Simulation summary

PET-OMat-S (machine-learned potential) run on Ir4ScY3 in No. 123 finished: stiffness matrix element C44 = 58.11 GPa, VRH Poisson's ratio = 0.338, isotropic aggregate V_P = 4.168 km/s, polycrystalline transverse sound velocity = 2.060 km/s, Debye temperature from elastic wave velocities = 256.6 K
PET-OMat-S (machine-learned potential) run on Pd4LaCaGe2 in No. 187 finished: stiffness matrix element C44 = 23.07 GPa, VRH Poisson's ratio = 0.333, isotropic aggregate V_P = 3.735 km/s, polycrystalline transverse sound velocity = 1.871 km/s, Debye temperature from elastic wave velocities = 228.7 K
PET-OMAD-S (machine-learned potential) run on KLiTlSb in R3m finished: stiffness matrix element C44 = 7.71 GPa, VRH Poisson's ratio = 0.268, isotropic aggregate V_P = 2.563 km/s, polycrystalline transverse sound velocity = 1.444 km/s, Debye temperature from elastic wave velocities = 152.0 K
MACE-MPA-0 (machine-learned potential) run on In2CuNiPd in No. 156 finished: stiffness matrix element C44 = 21.26 GPa, VRH Poisson's ratio = 0.378
MACE-MPA-0 (machine-learned potential) run on Ga3Zn3Hf in No. 166 finished: stiffness matrix element C44 = 41.56 GPa, VRH Poisson's ratio = 0.279
GGA-PBEsol run on Mg2OS in No. 122 finished: stiffness matrix element C44 = 50.80 GPa, VRH Poisson's ratio = 0.360, isotropic aggregate V_P = 6.869 km/s, polycrystalline transverse sound velocity = 3.212 km/s, Debye temperature from elastic wave velocities = 424.8 K
PET-OMAD-S (machine-learned potential) run on SnCuCa in No. 189 finished: stiffness matrix element C44 = 41.67 GPa, VRH Poisson's ratio = 0.273, isotropic aggregate V_P = 4.143 km/s, polycrystalline transverse sound velocity = 2.315 km/s, Debye temperature from elastic wave velocities = 278.1 K
MACE-MPA-0+D3(BJ) (machine-learned potential) run on Hf2Pt2AlSb in I-42d finished: stiffness matrix element C44 = 67.18 GPa, VRH Poisson's ratio = 0.332, isotropic aggregate V_P = 4.466 km/s, polycrystalline transverse sound velocity = 2.238 km/s, Debye temperature from elastic wave velocities = 273.9 K
PET-OMat-S+D3(BJ) (machine-learned potential) run on Ag3Cs3As2 in No. 166 finished: stiffness matrix element C44 = 4.03 GPa, maximum zone-centre vibrational frequency of the computational cell = 227.8 1/cm, VRH Poisson's ratio = 0.384, isotropic aggregate V_P = 2.138 km/s, polycrystalline transverse sound velocity = 0.927 km/s, Debye temperature from elastic wave velocities = 97.57 K
MACE-MPA-0 (machine-learned potential) run on HfTaGe in I4/mmm finished: stiffness matrix element C44 = 82.67 GPa, VRH Poisson's ratio = 0.335
PET-MAD-S 1.6 (machine-learned potential) run on Ga3PtBa in No. 107 finished: stiffness matrix element C44 = 34.24 GPa, VRH Poisson's ratio = 0.307, isotropic aggregate V_P = 3.593 km/s, polycrystalline transverse sound velocity = 1.895 km/s, Debye temperature from elastic wave velocities = 225.5 K
EAM (force field) run on TaTi2 in No. 191 finished: stiffness matrix element C44 = 14.99 GPa, VRH Poisson's ratio = 0.375, isotropic aggregate V_P = 4.406 km/s, polycrystalline transverse sound velocity = 1.972 km/s, Debye temperature from elastic wave velocities = 252.2 K